Simulation summary

formula; space group; case; method; remark; result
C7 Ta5 Ti2; R-3m, #166; Si_{C} (site 1 of 4), 4.76% Si; r²SCAN+SOC; -; electronic density of states near the Fermi level (within about 0.4 eV) 0.292 states/eV per atom
CrZrTaC3; Imm2; -; vdW-DF2; -; "electronic density of states near the Fermi level (within about 0.4 eV) 0.399 states/eV per atom; electron spin polarization in an energy window around EF 36.89 %; highest spin moment of any atom 2.043 μB"
Cr1 Mn4 Ti3; P4/mmm, #123; -; r2SCAN meta-GGA; doubtful: the average over energy may be far from the value at the Fermi level itself, and can even change the other way; electronic density of states near the Fermi level (within about 0.4 eV) 0.863 states/eV per atom
As1 B2 Ir5 Mg2; P4/mbm, #127; -; HSE06 hybrid DFT; -; electronic density of states near the Fermi level (within about 0.4 eV) 0.192 states/eV per atom
Ag1 Ni2 Sc1; P4/mmm, #123; Hf_{Sc}, 1 in 8; HSE06 hybrid DFT; -; electronic density of states near the Fermi level (within about 0.4 eV) 0.362 states/eV per atom
L21 ZrAu2In; -; Cu_{Au}, 1 in 16; DFT (PBEsol); -; electronic density of states near the Fermi level (within about 0.4 eV) 0.362 states/eV per atom
Fe1 Mn2 Ni1 Pd7 Pt1; Cm, #8; -; DFT (PBEsol); -; "electronic density of states near the Fermi level (within about 0.4 eV) 0.862 states/eV per atom; electron spin polarization in an energy window around EF -4.43 %; highest spin moment of any atom 3.825 μB; Mn2FePtNi8–Mn2FePtPd8 mixing energy (Cm endmembers as reference) 15.17 meV/atom"
SrScPt2In; I-4m2; Hg substituting for In, 1 in 5; HSE12s; -; electronic density of states near the Fermi level (within about 0.4 eV) 0.500 states/eV per atom
ScPt6In; P4/mmm; Ge substituting for In, 1 in 4; DFT (PBEsol); -; electronic density of states near the Fermi level (within about 0.4 eV) 0.571 states/eV per atom
Au1 Ca5 Zn4; P4/mmm, #123; V_{Ca}^0 (site 2 of 3), 40-atom cell; DFT-LDA; -; electronic density of states near the Fermi level (within about 0.4 eV) 0.695 states/eV per atom
ordered Zr1.5Ti1.5TaSi4; Pm, #6; V_{Ti}^0 (site 1 of 3), 32-atom cell; HSE06 hybrid DFT; -; electronic density of states near the Fermi level (within about 0.4 eV) 0.326 states/eV per atom
Mo2 Ta2 W3; C2/m, #12; -; WC; -; electronic density of states near the Fermi level (within about 0.4 eV) 0.461 states/eV per atom